At the RPBE//r²SCAN+rVV10 level, the reaction GeH2* → GeH* + H* (decomposition of an adsorbed fragment; the group's H moves to a surface Ge atom that is bonded to its site) bridging neighbouring atoms of two dimers in one row (Ge and Ge) on otherwise clean Ge(001)-2×1 (2.56 nm² cell) (remark: not checked against measurements; the surface rearranged as it relaxed) shows a reaction energy (to the product, at the best site found) of -0.53 eV.

According to rev-vdW-DF2, the band of the antisymmetric Ga-C stretch of CH3 bonded to Ga (one mode per cell) at the reacting site after the step GaMe3 → GaMe2* + Me* on bare Ir(111) (1.0 nm² cell) (remark: the product may have lower forms) has a mean length of the stretching bonds of 2.004 Å.

At the HSE06 on r²SCAN+rVV10 geometries level, antipolar orthorhombic (Pbca) ZrO2 with Se on 6.25% of the anion sites (stress-free, Zr32O60Se4 cell) (remark: not checked against measurements) shows a calculated band gap (counting any defect levels) of 3.02 eV.

At the r2SCAN level, Al substituting for La (Al_{La}) in C-type lanthanum oxide (on the 24d site with 6 O neighbours at a mean 2.45 Å) (remark: this charge state isn't settled) shows a distance from the Al atom to its nearest neighbour, O (charge +3) of 1.82 Å and a displacement of the Al atom from the lattice site (charge +3) of 0.63 Å.

At the HSE06-D3(BJ)//r²SCAN+rVV10 with a CCSD(T) cluster correction level, the reaction O-Sn(NMe2)3* + H2 → O-SnH(NMe2)2* + HNMe2 (co-reactant's ligand exchange; following O-H* + Sn(NMe2)4 → O-Sn(NMe2)3* + HNMe2; the grafted Sn is bonded to one O of the surface) on hydroxylated α-cristobalite SiO2(101) (single silanols, 4.9 OH/nm²) (1.63 nm² cell) (remark: not checked against measurements) shows an adsorption energy before reaction (negative if bound) of -0.11 eV, a reaction energy (from the separated reactants to the separated products) of 0.01 eV, a reaction energy (from the separated reactants to the adsorbed products, before desorption) of -0.51 eV and a desorption energy of the gaseous product of 0.51 eV.

At the HSE06 level, interstitial H near the interface of SiO2 on the polar faces of Al0.25Ga0.75N (4.8 Å into the Al0.25Ga0.75N from interface 2, the N face, (000-1), of Al0.25Ga0.75N against SiO2, bonded to 1 N at charge +1, bonded to 3 Al at charge -1) (remark: one site in one model; this method missed its lab check) shows an isotropic H-1 hyperfine coupling of the atom with the most spin (charge state 0) of 1111.3 MHz.

According to r2SCAN, HfO2:S in the polar Pca21 orthorhombic phase, 3.12% anion-site substitution (stress-free, Hf32O62S2 cell) (remark: not checked against measurements) has a calculated band gap (counting any defect levels) of 3.32 eV.

According to HSE06, C substituting for O (C_{O}) in α-alumina (R-3c) (net spin 0 μB at charge +4 and 1 μB at charge +3) (remark: it has rearranged away from the named sites; the same atoms are lower as another defect; an unsure charge correction; such energies were too low in their lab check) has a vertical emission energy if radiative (electron capture at charge +4) of 4.70 eV and a vertical photoionization energy (hole release from charge +4) of 3.42 eV.

At the r²SCAN+rVV10 level, the etch step *Ga + *SbH2 + HBr(g) → *Ga-Br + SbH3(g) (HBr turning SbH2 into SbH3; once the site has reacted with 2 HBr) on bare GaSb(110) (1.58 nm² cell) (remark: the saddle covers only a later part of the step) shows a change in the cell's outward dipole (at the transition state, from the surface before the step) of -0.02 e Å.

According to B3LYP-D4/C-PCM, the fourth transition state in the aqueous cleavage of the Si-O bond of SiF3-OHf(OH)3 (a cluster model of a silicate of Hf) by HF (3 further explicit waters, etchant at 1 mol/L, associative path; at this point: H transfer) has a Si-O distance (bond to the leaving group) of 1.825 Å and a magnitude of the imaginary frequency of 500 cm-1.

At the HSE06 level, interstitial Ru in alpha-NbO2 (I41/a) (remark: this charge state isn't settled) shows a distance from the Ru atom to its nearest neighbour, O (charge +6) of 1.96 Å, a distance from the Ru atom to its nearest neighbour, O (charge +4) of 2.03 Å and a distance from the Ru atom to its nearest neighbour, O (charge 0) of 1.99 Å.

According to r²SCAN+rVV10, Si-Ti co-doped Pbcn HfO2 (3.12 cat.% Si, 3.12 cat.% Ti) (stress-free, one quasi-random Hf30SiTiO64 cell) has a mean Bader charge of Si of 3.31 e, a mean Bader charge of Hf of 2.74 e, a mean Bader charge of Ti of 2.38 e and a mean Bader charge of O of -1.37 e.

At the RPBE//rev-vdW-DF2 level, the elementary step AlH2(N(CH3)3)* → AlH2* + N(CH3)3* over the Al/Ru-terminated RuAl(110) slab shows an activation barrier from the adsorbed reactant of 1.91 eV.

According to r²SCAN+rVV10, the reaction Cl(g) + H* → HCl(g) (abstraction by a radical) at a surface Si atom on H/Si(111) (1.15 nm² cell) (remark: this method missed its lab check on barriers; a lower path may exist; a state is metallic, and so sensitive to the k-mesh; other bonds change too; the surface has already gained unpaired spins) has an activation barrier (from the adsorbed state) of 0.75 eV.

At the LDA level, Be-doped layered hexagonal ZnO (25% of cation sites, layers held flat) (clamped to the wurtzite phase's (0001) plane at -1% biaxial strain, one quasi-random Zn36Be12O48 cell) (remark: not checked against measurements) shows a lattice constant a of 3.024 Å and a lattice constant c of 5.149 Å.

At the harmonic transition-state theory on r²SCAN+rVV10//rev-vdW-DF2 level, adsorbed AlH(CH3) → adsorbed Al(CH3) + adsorbed H on θ-CuAl2(101) with Al/Cu termination (remark: the same calculation in rev-vdW-DF2 missed its lab check on barriers) shows a log10 of the forward rate constant in s⁻¹ (200 °C) of 11.5, a log10 of the forward rate constant in s⁻¹ (300 °C) of 11.8, a log10 of the forward rate constant in s⁻¹ (400 °C) of 12.1 and a log10 of the backward rate constant in s⁻¹ (300 °C, per site at unit coverages) of 8.6.

According to r²SCAN ΔSCF, the metal atom (of those within 4 Å) whose 1s level changes most at interstitial H (charge +1) in amorphous In-Ga-Zn oxide (In:Ga:Zn = 5:1:6) (remark: not checked against measurements; a learned potential made the glass; some sites aren't minima in HSE06; some sites include a lasting rearrangement of the glass) has a scatter (1σ) of the core-level Zn 2p binding-energy shift (over 17 sites where that is Zn) of 0.31 eV.

According to HSE06, a complex of Sc substituting for Hf and an O monovacancy (Sc_{Hf}–V_{O}) in ordered Hf0.5Zr0.5O2 (Pc) (polar orthorhombic phase, Hf and Zr in alternate (001) planes, charge +2, spin 1/2, on the O site with 2 Hf and 1 Zr at a mean 2.11 Å, about C1 symmetry, nucleus: Sc with 6 O at 2.05 to 2.24 Å, part of the defect, 2.24 Å from the atom with the most spin) (remark: transition-metal guests' couplings missed their lab check) has a principal ⁴⁵Sc hyperfine value (smallest in size) of -7.33 MHz, a principal ⁴⁵Sc hyperfine value (middle in size) of -9.88 MHz, a principal ⁴⁵Sc hyperfine value (largest in size) of -10.5 MHz and a core-polarization part of the isotropic ⁴⁵Sc hyperfine coupling of 1.13 MHz.

At the r²SCAN+rVV10//rev-vdW-DF2 level, SiClI* → SiI* + Cl* on the Sc/Si-terminated ScSi(010) surface (lattice constants c < a < b) (remark: the same calculation in rev-vdW-DF2 missed its lab check; the saddle is mainly another motion than the bond's breaking) shows an activation barrier from the adsorbed reactant of 0.02 eV.

According to HSE06 ΔSCF on r²SCAN+rVV10 geometries, a surface Hf atom (bonded to 4 O, and to O of the adsorbate; 0.7 Å below the adsorbate-free surface's top heavy atom) beside intact adsorbed AlMe2(OiPr) on bare monoclinic HfO2(001) (coverage 0.95 per nm²) (remark: its lab check passed, but had no case like this; the surface is metastable, as it has a lower form; at best metastable, as a reacted form is lower; a bond of the surface opens; less sure for a transition metal in a compound) has a core-level Hf 4f7/2 binding-energy shift (relative to the substrate's own line) of 0.03 eV.

At the PBEsol ΔSCF on r²SCAN+rVV10 geometries level, a Br atom (bonded to H, and to Al of the surface; donating an H bond to F) of intact adsorbed HBr on AlN(0001) with 0.75 F per top-layer Al atom (coverage 1.00 per nm²) (remark: its lab check passed, but had no case like this; the slab has an unscreened polarization field; the slab's own field lowers the top's lines by roughly 0.55 eV against the substrate's; at best metastable, as a reacted form is lower; a bond of the surface opens) shows a core-level Br 3d5/2 binding energy (from the vacuum level of the adsorbate-free surface, calibrated to one measured line) of 76.78 eV.

According to HISS, the V_O + 2H defect close to the a-HfO2/1L-WS2 interface (1.1 Å into the amorphous HfO2 from interface 1) (remark: one site in one model; shallow levels aren't counted; the passivant doesn't stay bonded at the defect; the defect moves or rebonds away from this site) has a stable charge with the Fermi level at the VBM of monolayer WS2 of 4 e and a stable charge with the Fermi level at the CBM of monolayer WS2 of 2 e.

At the r²SCAN+rVV10//rev-vdW-DF2 level, WO2Cl2* → WOCl2* + O* on Si-terminated tetragonal WSi2(112) with 14.5 preadsorbed Si atoms/nm² (1.24 nm² cell) (remark: the same calculation in rev-vdW-DF2 missed its lab check on clean surfaces' barriers; the saddle has no imaginary mode on a rigid slab; the search may have missed a lower arrangement of the layer; the saddle is mainly another motion than the bond's breaking) shows an energy of the transition state relative to the gas-phase reactant of -1.76 eV and an energy of the transition state less that on the clean surface, both relative to the gas of 0.40 eV.

According to LDA, GaN (wurtzite), Fe content 4.17% of cation sites (stress-free, one quasi-random Ga46Fe2N48 cell) (remark: the same calculation in r2SCAN+rVV10 missed its lab check) has an optical permittivity perpendicular to c of 5.98 and an optical permittivity along c of 6.18.

At the PBEsol on HSE06 geometries level, a complex of substitutional N and the vacancy (N_{C}–V_{C}) in cubic carbon (Fd-3m) (charge 0, spin 1/2, about Cs symmetry, nucleus: C with 3 C at 1.49 to 1.51 Å, 2.68 Å from the atom with the most spin) (remark: may be spin-contaminated) shows an isotropic ¹³C hyperfine coupling a of -80.0 MHz, an axial ¹³C hyperfine coupling b (A∥ = a + 2b) of -27.0 MHz and a net spin on the atom (in its Voronoi cell) of -0.253 electrons.

According to ωB97M-V/C-PCM//B3LYP-D4, the aqueous cleavage of the Si-As bond of SiH2(OH)-AsH2 (a cluster model of arsenic-doped silicon) by OH⁻ with N(CH3)4⁺ (3 further explicit waters, etchant at 1 mol/L, its parts already together, associative path) (remark: this method missed its lab check; in ωB97M-V/SMD it lies below a neighboring minimum, so is no barrier from that side) has a Gibbs energy of the second transition state relative to the separated reactants (Si-As breaks, 25 °C) of -32.0 kJ/mol.

According to HSE06, Zn on Si's site near the interface of pseudomorphic Si0.75Ge0.25 on Si(001) (2.0 Å into the Si from interface 1, at a site bonded to 4 Si) (remark: one site in one model; one charge is only metastable; a charge may be bound only by the small cell; this method missed its lab check) has a vertical level above valence band of Si0.75Ge0.25 (charge +1 to 0) of -0.14 eV, a relaxation energy after the vertical transition (charge +1 to 0) of 0.07 eV and a mass-weighted displacement ΔQ between the charge states (+1/0) of 2.0 amu^½ Å.

At the r²SCAN molecular dynamics level, one impact of a neutral 50 eV Ar atom on p(2×2) buckled-dimer model of the bare Si0.5Ge0.5(100) surface (incident at 55° from the normal, on a line that passes 1.65 Å from Ge at the top and 1.99 Å from Ge 1.5 Å below the top, slab at 0 K, depths below the host's highest atom, negative above it) (remark: one trajectory, not a mean) shows a distance from the projectile to its nearest atom (at 121.2 fs) of 4.32 Å.

According to r²SCAN molecular dynamics, one impact of a neutral 15 eV Ar atom on free monolayer of h-BN (incident along the normal, aimed at a point 0.1 Å from the highest B atom, on a line that passes 0.10 Å from B at the top and 1.38 Å from N at the top, slab at 0 K, depths below the host's highest atom, negative above it) (remark: one trajectory, not a mean) has a gain in potential energy (at 1.3 fs) of -0.03 eV, a gain in potential energy (at 8.9 fs) of 0.10 eV, a gain in potential energy (at 16.6 fs) of 1.30 eV, a gain in potential energy (at 26.2 fs) of 6.92 eV, a gain in potential energy (at 29.8 fs) of 8.72 eV and a gain in potential energy (at 61.9 fs) of 8.25 eV.

According to binary-encounter-Bethe (BEB) theory on G0W0 levels//ωB97X-D3(BJ), gaseous YCl2(OSiMe3) (name: dichloro(trimethylsiloxo)yttrium) (remark: not checked against measurements) has a peak total electron-impact ionization cross section of 25.7 Å² and an electron energy at the peak of the ionization cross section of 70 eV.

According to HISS, defect complex of an oxygen vacancy and an added hydrogen atom near the a-Al2O3/a-SiO2 heterointerface (5.2 Å into the amorphous Al2O3 from interface 1) (remark: one site in one model; a metastable level in HSE06; the glass itself may hold the carrier; the same calculation in HSE06 missed its lab check) has a transition level above valence band of amorphous Al2O3 (0/-1) of 5.54 eV.

At the optB86b-vdW level, MoS2, 5 layers, AbA-BcB-CbC-BcB-AbA stacked (sites lettered from the bottom, anions in capitals) (remark: not checked against measurements; this method probably binds layers somewhat too strongly) shows an interlayer binding energy (per interface) of 25.29 meV/Å².